At the r²SCAN with half a core hole level, an O atom (of a hydroxyl; neighbours Ga at 1.89 Å (which has 4 O), Zn at 2.00 Å (4 O); H at 0.969 Å; 0.97 Å from the defect) at interstitial H (charge +1; as a hydroxyl; nearest metals Ga at 2.4 Å, Zn at 2.4 Å, Ga at 2.6 Å, In at 2.9 Å and Ga at 3.1 Å) in amorphous 1:3:6 indium-gallium-zinc oxide (remark: such values missed their lab check; a learned potential made the glass) shows an O K-edge XAS onset shift vs. the same atom in the defect-free structure of 2.58 eV and an O K-edge XAS spectral centroid relative to that of the same atom in the absence of the defect of 1.38 eV.
According to HSE06 on r²SCAN geometries, an O atom (bonded to 3 In; 1.79 Å from the defect) at interstitial H (charge +1; as a hydroxyl; nearest metals In at 2.5 Å, In at 2.7 Å, In at 2.7 Å, In at 2.9 Å and Ga at 2.9 Å) in amorphous In-Ga-Zn oxide (In:Ga:Zn = 3:2:1) (remark: such values missed their lab check; a learned potential made the glass) has a C_Q(¹⁷O) of 5.03 MHz.
According to ωB97M-V/SMD//B3LYP-D4 with no outer waters, the aqueous conversion of [In(C3H4N2)2(H2O)4]³⁺ (octahedral, singlet, ligand bound by 2 ring N, protonated at ring N ×2) to [In(C3H4N2)2(H2O)5]³⁺ (pentagonal bipyramidal, singlet, ligand bound by 2 ring N, protonated at ring N ×2) (balanced by liquid water; ligand, in any protonation state: pyrazole) (remark: not checked against measurements) has a Gibbs energy change under standard-state conditions at 25 °C of 13.6 kJ/mol.
According to r2SCAN, a Ga atom (bonded to 4 O; 3.89 Å from the defect) at an O vacancy (charge 0; the missing O was bonded to 2 In and 1 Ga; nearest metals Ga at 1.6 Å, In at 1.7 Å, In at 2.5 Å, In at 3.5 Å and In at 3.5 Å) in amorphous InGaZnO₄ quenched at 270 K/ps (remark: not checked against measurements; a learned potential made the glass; with the core hole its sign may differ) has an initial-state Ga 1s core-level shift (CLS) from the mean Ga binding energy in the defect-free film of 0.22 eV and an initial-state gallium 1s core-electron binding energy minus that of the same atom without the defect of 0.02 eV.
According to ωB97M(2) with measured sublimation enthalpies, the reaction Mo((CH3)3CN)2(N(CH3)2)2(g) + 14 N2H4(g) → Mo(s) + HN(CH3)2(g) + CH3NCH2(g) + 8 HCN(g) + 22 NH3(g) (remark: the same calculation in ωB97M-V missed its lab check) has an enthalpy change of the reaction at 298 K of -11.37 eV.
At the HISS level, Scᵢ in elemental silicon (overall spin moment 2 μB when the defect charge is +1, 3 μB when it is 0) (remark: the spin is unsure; this method missed its lab check) shows an E(+/0) - E_VBM of 1.21 eV and an E_CBM - E(+/0) of 0.21 eV. In the lab, Si (Fd-3m) shows a defect level below the conduction band of 0.21 eV (for Sc, donor, interstitial, DLTS).
At the r²SCAN + one-dimensional multiphonon theory with HSE06 coupling level, Hg_Hf in monoclinic hafnium(IV) oxide [P2₁/c] (overall spin moment 0 μB when the defect charge is +2, 1 μB when it is +1) (remark: the host also self-traps holes; such values missed their lab check badly, and real capture can be far faster) shows a direct nonradiative multiphonon hole capture cross section at T = 300 K, initial charge state +1 of 4.9e-19 cm².
At the HSE06//r²SCAN+rVV10 level, initially pristine wurtzite-phase ZnO (101̄0), with 8.9 O per nm² replaced by S (surface unit cell of 1.34 nm²) (remark: a rebuilt layer, which a real surface needn't reach) shows a ΔV_vac relative to the unmodified surface, referenced to the bulk-like potential in the slab interior of 0.83 eV.
According to r²SCAN on HSE06 geometries, interstitial Fe in zinc-blende SiGe [F-43m] (an ordered alloy, charge 0, spin 1, about Td symmetry, nucleus: Si with 4 Ge at 2.40 Å, 6.05 Å from the atom with the most spin, mean of 12 alike) has an atomic spin population (Voronoi partitioning) of -0.001 electrons.
According to HSE06 on r²SCAN geometries, an O atom (bonded to 1 In, 1 Ga and 1 Zn; 2.95 Å from the defect) at interstitial H (charge -1; as a hydroxyl; nearest metals Zn at 2.6 Å, In at 2.6 Å, In at 2.7 Å, Ga at 3.0 Å and Ga at 3.1 Å) in amorphous 1:3:2 indium-gallium-zinc oxide (remark: such values missed their lab check; a learned potential made the glass; metals trap two of the electrons, and in HSE06 such forms are almost never as stable as charge +1) has a C_Q(¹⁷O) of 4.99 MHz.
According to rev-vdW-DF2, CF₂C(O)CHC(CF)O on Cu(111) has a shortest adsorbate-to-substrate C–Cu bond distance of 1.99 Å, a shortest adsorbate-to-substrate O–Cu bond distance of 1.99 Å, a longest O-C bond length in the adsorbate of 1.28 Å, a longest C-C bond length in the adsorbate of 1.51 Å and a longest C-F bond length in the adsorbate of 1.41 Å.
At the HSE06 on r²SCAN+rVV10 geometries level, Sn-doped orthorhombic Pbcn Hf₀.₅Zr₀.₅O₂ with 12.5% of cation sites doped (relaxed lattice parameters and positions (zero stress), one Hf₁₄Zr₁₄Sn₄O₆₄ SQS, no configurational averaging) (remark: not checked against measurements) shows a relative energy (polar Pca2_1 phase = 0) of -27.8 meV per formula unit.
At the r²SCAN+rVV10 level, Ca adatom on free-standing 1H-WS₂ monolayer with a W monovacancy (at the top of the penetration barrier) shows an absolute out-of-plane displacement from the sheet mid-plane of 1.97 Å, a Bader charge on the Ca atom of 1.48 e, a Hirshfeld spin moment of Ca of 0.00 Bohr magnetons, a M_tot of 0 Bohr magnetons, a r_min(Ca–S) of 2.47 Å and an energy cost of deforming the sheet of 1.85 eV.
At the RPBE level, Si3N4 [P63/m] (β-Si3N4-type structure, in shear on (10-10) along [-12-10], other stresses relaxed) shows a shear force per unit deformed area at 1.4% shear strain of 1.54 GPa, a shear force per unit deformed area at 3.5% shear strain of 3.83 GPa, a shear force per unit deformed area at 7% shear strain of 7.55 GPa, a shear force per unit deformed area at 10.5% shear strain of 11.2 GPa, a shear force per unit deformed area at 14% shear strain of 14.7 GPa and a shear force per unit deformed area at 17.5% shear strain of 18.1 GPa.
According to PBEsol on r²SCAN geometries, the halfway point of the 1/2[11̄1](110) slip path in a random bcc Mo₀.₇₅Ti₀.₂₅ alloy (local composition same as the bulk alloy (unsegregated)) (remark: not checked against measurements) has a generalized stacking-fault energy γ_GSF of 1317 mJ/m².
At the r²SCAN+rVV10 level, the reaction Hf(OtBu)4 → Hf(OtBu)3* + OtBu* (Hf(OtBu)4 = tetrakis(tert-butoxo)hafnium) on clean Ru(0001) (1.57 nm² surface unit cell) (remark: not checked against measurements) shows an energy of the adsorbed products relative to the separated reactants, with surface annealing of -3.35 eV.
At the LDA level, scandium-doped HfO₂ in the polar Pca2_1 phase, Sc on 12.5% of cation sites with compensating V_O on 3.12% of O sites (relaxed lattice parameters and positions (zero stress), one Hf₂₈Sc₄O₆₂ SQS, no configurational averaging) (remark: not checked against measurements) shows a VRH bulk modulus of 228 GPa and a polycrystalline shear modulus in the Hill approximation of 103 GPa.
At the transition-state theory on r²SCAN+rVV10 level, MoO2Cl2 adsorbed on a full inhibitor layer of (dimethylamino)trimethylsilane (bound by SiMe3(NMe2) → SiC3H9* + C2H6N*; 1.3 per nm²), less one molecule per cell, on bare C54-TiSi2(001) (1.57 nm² cell) (remark: not checked against measurements; the slab has a lower form; with estimated vibrations) shows an Arrhenius desorption activation energy of the intact molecule at 400 °C of 5.39 eV, a log10 A (s⁻¹), molecular desorption, 400 °C of 17.9, a log10 of the molecular desorption rate constant in s⁻¹ at 250 °C of -34.1, a log10 of the molecular desorption rate constant in s⁻¹ at 400 °C of -22.5 and a log10 of the molecular desorption rate constant in s⁻¹ at 550 °C of -15.2.
According to r²SCAN-D4//PBE0-D3(BJ), the gas-phase reaction WEtF5 → WF5 + Et has a bond strength as the dissociation enthalpy at T = 298 K of 203.0 kJ/mol.
According to r2SCAN, O_i in a-Ga-Zn-O (Ga:Zn = 2:1) (charge 0, as a peroxide ion, with O bonded to Ga at 2.04 Å, Ga at 2.21 Å, and O bonded to Zn at 1.94 Å, Ga at 2.03 Å) (remark: a learned potential made the glass) has a bond distance R_O–O of 1.486 Å, a highest harmonic frequency from a partial Hessian of the defect atoms only of 883 cm-1 and an average Bader charge of those O atoms of -0.72 e.
According to r²SCAN with semicore states, an O atom (bonded to 3 In and 1 Zn at 2.09 to 2.16 Å) in amorphous 3:1:2 indium-gallium-zinc oxide (quenched structure 7, no defects) (remark: such values missed their lab check; a learned potential made the glass) has a C_Q(¹⁷O) of 3.01 MHz.
At the r²SCAN+rVV10 level, polar orthorhombic (Pca21) Hf0.5Zr0.5O2 with Gd on 6.25% of the cation sites, Ce on 3.12% of the cation sites and compensating vacancies on 1.56% of the O sites (stress-free, one quasi-random Zr15Hf14Gd2CeO63 cell) shows a V/N_cation of 34.18 Å^3 and a d_polar, anion average, referenced to fluorite sites of 0.263 Å.
According to PBE0-D3(BJ)/SMD//B3LYP-D4 with no outer waters, the aqueous conversion of [Ga(HP2O7)(OH)(H2O)3]⁻ (octahedral, singlet, ligand bound by 2 phosphoryl O, protonated at phosphoryl O) to [Ga(HP2O7)(OH)(H2O)2]⁻ (trigonal bipyramidal, singlet, ligand bound by 2 phosphoryl O, protonated at phosphoryl O) (balanced by liquid water; ligand, in any protonation state: pyrophosphate) (remark: not checked against measurements) has a Gibbs energy change under standard-state conditions at 25 °C of 2.5 kJ/mol.
According to optB88-vdW//rev-vdW-DF2, incoming H atom adsorbed on Rh(111) with 6.0 CH₃C per nm² already on the surface (1.01 nm² surface supercell) (remark: the same calculation in rev-vdW-DF2 missed its lab check on clean surfaces) has a ΔE_form, H₂(g) reference of -0.44 eV and an E_ads − E_ads(clean surface), positive if weaker of 0.02 eV.
At the ωB97M-V/SMD//B3LYP-D4 level, the silicon nitride wet-etch step in which H2O cleaves the Si-N bond of the model cluster Si(OH)₃-N(SiH₃)₂ in aqueous solution (associative reaction in pure water with 3 more waters included explicitly) (remark: this method missed its lab check; ωB97M-V's Si-N barriers are far below those from measured etch rates) shows a gas-phase ΔE_el part of the activation Gibbs energy at 25 °C of 18.6 kJ/mol, a continuum solvation contribution to the Gibbs energy of activation at 25 °C of 21.2 kJ/mol, a zero-point energy contribution to the Gibbs free energy of activation at 25 °C of 8.0 kJ/mol, a thermal enthalpy contribution to the Gibbs free energy of activation at 25 °C of -7.0 kJ/mol and an entropic contribution (−TΔS‡) to the Gibbs free energy of activation at 25 °C of 61.2 kJ/mol.
According to B2GP-PLYP-D3(BJ)//ωB97X-D3(BJ), the gas-phase dissociative ionization e⁻ + ZnEt2(OMe2) → ZnEt(OMe2) + C2H5⁺ + 2 e⁻ (remark: not checked against measurements) has a thermochemical threshold E_th(0 K) of 10.93 eV.
According to r²SCAN-D4//ωB97X-D3(BJ), an intermediate of the gas-phase ligand exchange Ir(acac)(cod) + BH3 → IrH(cod) + BH2OC(CH3)(CHC(CH3)(O)) (singlet, with both the old and the new bonds; acac: acetylacetonate, cod: 1,5-cyclooctadiene) (remark: not checked against measurements) has a relative enthalpy at 298 K (vs. separated reactants) of -96.4 kJ/mol.
According to r²SCAN+rVV10, a 180° ferroelectric domain wall lying in the (101̄0) plane of wurtzite Zn₀.₈₃₃Be₀.₁₆₇O (IDB* zigzag wall, one random alloy configuration, 216-site supercell) (remark: not checked against measurements) has a domain wall formation energy per unit area of 187 mJ/m² and an average barrier to domain-wall displacement by one step with the wall constrained to stay planar of 283 mJ/m².
According to HSE06 ΔSCF, a Si atom (bonded to 1 H at 1.49 Å, 1 O at 1.63 Å and 2 Si at 2.29 to 2.32 Å; bonded to the added H; 2.3 Å into the Si from the interface) at an O vacancy with added H (charge 0; spin moment 1 μB; 1.1 Å into the Si from the interface) in a stack of SiO2 on Si(001) (model 2) (remark: atoms' shifts narrowly missed their lab check; one small model of the interface; the mean of any spin-split line; the passivant doesn't stay bonded at the defect; the frozen core made Si's shifts 12% too large in test molecules) has a Si 2p CLS vs. the average BE inside defect-free Si of 0.69 eV.
At the r²SCAN on HSE06 geometries level, V_O in hafnium zirconate [Pc] (polar orthorhombic phase, Hf and Zr in alternate (001) planes, charge -1, spin 1/2, on the O site with 2 Hf and 2 Zr at a mean 2.19 Å, about C1 symmetry, nucleus: Hf with 7 O at 2.04 to 2.23 Å, 3.93 Å from the atom with the most spin) (remark: hardly checked against measurements for such a metal; the isotropic part lacks core polarization) shows an A_iso(¹⁷⁷Hf) of 7.28 MHz and a ¹⁷⁷Hf anisotropic hyperfine parameter b (A∥ = a + 2b) of 0.33 MHz.
At the r2SCAN level, gallium diffusion via vacancies in copper dialuminide [I4/mcm] (Al sublattice, paired with V_Al, rich limits at the elemental references or the onset of spontaneous vacancy formation, other compounds not considered) (remark: this method missed its lab check; an upper bound; diffusion in real samples may be far faster) shows a diffusion activation energy at the equilibrium vacancy concentration under Cu-rich conditions of 1.66 eV and a diffusion activation energy at the equilibrium vacancy concentration under Al-rich conditions of 1.90 eV.
At the RPBE//rev-vdW-DF2 level, the splitting of Mo(C₆H₆)₂* into Mo(C₆H₆)* and C₆H₆* on the tetragonal MoSi₂(112) surface with silicon as the outermost layer (remark: the path may rise further; only an estimate, as no saddle converged; the reactant is unbound in this method, so this means little) shows an activation energy (E_a) relative to the adsorbed reactant state of 2.03 eV.